Relaxed structures from a DFT study of these cases:
- solid C12H28GeN2O2Se (SMILES CC1(C)C[N+](C)(C)[Ge-]2([Se-])([O]1)[O]C(C)(C)C[N+]2(C)C); molecular crystal
- gaseous C12H28GeN2O2Se (SMILES CC1(C)C[N+](C)(C)[Ge-]2([Se-])([O]1)[O]C(C)(C)C[N+]2(C)C)

They can include metastable forms, forms that only their symmetry keeps from distorting, and reference structures, such as a clean host or a free molecule. Many lattices were held, and may come from another functional.

The crystal (C12H28GeN2O2Se), relaxed in rev-vdW-DF2 with the lattice free:
{"group": "P2_1/c", "cell": {"a": 7.829, "b": 18.267, "c": 12.483, "beta": 112.35}, "sites": [["C", "4e", 0.0773, 0.0457, 0.813], ["C", "4e", 0.1008, 0.6853, 0.1701], ["C", "4e", 0.1261, 0.5347, 0.7649], ["C", "4e", 0.1652, 0.1451, 0.4936], ["C", "4e", 0.1916, 0.5978, 0.8515], ["C", "4e", 0.1933, 0.2477, 0.3735], ["C", "4e", 0.2426, 0.5286, 0.6875], ["C", "4e", 0.3961, 0.2352, 0.3837], ["C", "4e", 0.435, 0.2138, 0.7981], ["C", "4e", 0.4447, 0.0542, 0.1371], ["C", "4e", 0.463, 0.5118, 0.1649], ["C", "4e", 0.4648, 0.7497, 0.4937], ["Ge", "4e", 0.2028, 0.1136, 0.2653], ["H", "4e", 0.093, 0.0929, 0.4889], ["H", "4e", 0.094, 0.0935, 0.8701], ["H", "4e", 0.1096, 0.5991, 0.9062], ["H", "4e", 0.1128, 0.2273, 0.7889], ["H", "4e", 0.1294, 0.5032, 0.3674], ["H", "4e", 0.1347, 0.1838, 0.5519], ["H", "4e", 0.1406, 0.7227, 0.1141], ["H", "4e", 0.1484, 0.706, 0.2594], ["H", "4e", 0.1515, 0.5156, 0.5978], ["H", "4e", 0.1589, 0.0543, 0.759], ["H", "4e", 0.1628, 0.6312, 0.1708], ["H", "4e", 0.1725, 0.6505, 0.8052], ["H", "4e", 0.1876, 0.2162, 0.9431], ["H", "4e", 0.313, 0.5809, 0.6861], ["H", "4e", 0.314, 0.1342, 0.5249], ["H", "4e", 0.3238, 0.738, 0.9877], ["H", "4e", 0.326, 0.0737, 0.0619], ["H", "4e", 0.338, 0.593, 0.9087], ["H", "4e", 0.3467, 0.2294, 0.709], ["H", "4e", 0.3663, 0.558, 0.1387], ["H", "4e", 0.3929, 0.0372, 0.6806], ["H", "4e", 0.4059, 0.1564, 0.8131], ["H", "4e", 0.4191, 0.718, 0.6914], ["H", "4e", 0.4557, 0.5992, 0.3296], ["H", "4e", 0.469, 0.6912, 0.4727], ["H", "4e", 0.4871, 0.508, 0.3878], ["H", "4e", 0.4884, 0.0006, 0.405], ["H", "4e", 0.4931, 0.718, 0.928], ["N", "4e", 0.102, 0.1769, 0.3755], ["N", "4e", 0.3787, 0.0316, 0.2282], ["O", "4e", 0.144, 0.0319, 0.3302], ["O", "4e", 0.4186, 0.1603, 0.3543], ["Se", "4e", 0.0194, 0.1531, 0.0852]]}

A free molecule (12 C, 1 Ge, 28 H, 2 N, 2 O and 1 Se atoms), relaxed in rev-vdW-DF2:
46
pbc="F F F"
H 0.463 -3.227 -1.413
H 2.124 -3.525 -2.018
H 0.954 -2.629 -3.029
H 2.386 -0.606 -3.242
H 3.669 -1.496 -2.377
H 3.173 0.126 -1.821
H -1.435 1.768 3.437
H -2.136 0.235 2.83
H -3.129 1.727 2.869
H -0.739 3.552 1.847
H -2.446 3.684 1.341
H -1.163 3.469 0.119
H 2.09 1.259 1.636
H 3.563 0.404 1.039
H 2.297 0.979 -0.107
H 2.869 -1.404 2.714
H 1.212 -2.111 2.51
H 1.401 -0.427 3.072
H -3.12 -1.301 -0.895
H -2.2 -1.003 -2.396
H -3.658 -0.008 -2.046
H -0.887 0.892 -2.655
H -2.178 2.074 -2.212
H -0.613 2.032 -1.319
H 1.855 -2.712 0.431
H 3.361 -1.796 0.106
H -3.222 0.267 0.727
H -3.337 1.84 -0.127
Se -1.329 -2.376 1.125
O 0.62 -0.575 -1.319
O -0.331 1.091 1.075
C 1.293 -2.8 -1.996
C 2.809 -0.819 -2.249
C -2.116 1.327 2.693
C -1.487 3.183 1.129
C 1.739 -1.473 -1.371
C -1.631 1.666 1.279
C 2.478 0.558 0.889
C 1.823 -1.202 2.419
C -2.79 -0.526 -1.6
C -1.37 1.424 -1.827
C 2.256 -1.749 0.081
C -2.639 1.065 0.243
N 1.761 -0.727 1.024
N -1.926 0.431 -0.884
Ge -0.314 -0.561 0.266
